Calculated properties

PET-OMat-S (machine-learned potential) gives a neutral tellurium monovacancy (next to 3 Fe) in FeVTe4 in P-6m2 (24-atom cell, chemical potentials of the pure elements) (remark: doubtful: it includes the strain energy of another functional's geometry) a formation enthalpy of 0.1 eV.
DFT (PBE) predicts that a neutral tin interstitial in Sn3Ge in P-4m2 ((001) biaxial strain ε = -1.6%, 32-atom cell, Ge-rich limit) has a formation enthalpy of 1.9 eV.
DFT-LDA gives a neutral O vacancy (site 6 of 6) in HgZnSeSO8 in Pm (24-atom cell, from the pure elements) (remark: doubtful: it includes the strain energy of another functional's geometry) a formation enthalpy of 1.1 eV.
DFT (PBEsol) gives a neutral silver monovacancy in AgYO2 in P6_3/mmc (32-atom cell, chemical potentials of the pure elements) a formation enthalpy of 1.8 eV.
AM05 gives a neutral mercury monovacancy (next to 1 Se and 3 Te) in Hg3ZnSe2Te2 in P1 (32-atom cell, chemical potentials of the pure elements) (remark: doubtful: it includes the strain energy of another functional's geometry) a formation enthalpy of 1.7 eV.
MACE-MPA-0+D3(BJ) (machine-learned potential) predicts that a neutral aluminum monovacancy (next to 2 Cl and 4 Se) in Al2Se2ClBr in Pmm2 (biaxially strained by -1.2% in the (001) plane (ordered-cell indices), supercell of 24 atoms, chemical potentials of the pure elements) has a formation enthalpy of 3.0 eV.
DFT-LDA gives a neutral H interstitial in In2AlN3 in Cmc21 (24-atom cell, from the pure elements) (remark: doubtful: it includes the strain energy of another functional's geometry) a formation enthalpy of 0.9 eV.
PET-OMat-S (machine-learned potential) predicts that a neutral gallium monovacancy in InGaAl2O6 in R3 (40-atom cell, chemical potentials of the pure elements) has a formation enthalpy of 8.5 eV.
PET-MAD-S 1.6 (machine-learned potential) gives a neutral boron interstitial defect in FeSi-type CoSi (Si-rich limit, 32-atom supercell) a formation enthalpy of 3.1 eV.
DFT (PBEsol) predicts that a neutral lithium monovacancy (site 2 of 2) in Li2TaNbO6 in R3 (40-atom cell, chemical potentials of the pure elements) has a formation enthalpy of 5.2 eV.
DFT (r2SCAN) predicts that a neutral nickel-on-germanium antisite defect in Ni2GeSi in P2_1/m (32-atom cell, chemical potentials of the pure elements) (remark: doubtful: it includes the strain energy of another functional's geometry) has a formation enthalpy of 1.3 eV.
PET-MAD-S 1.6 (machine-learned potential) predicts that a neutral selenium monovacancy in 1T-PtSe2 (Se-rich limit, 27-atom supercell) (remark: doubtful: it includes the strain energy of another functional's geometry) has a formation enthalpy of 2.0 eV.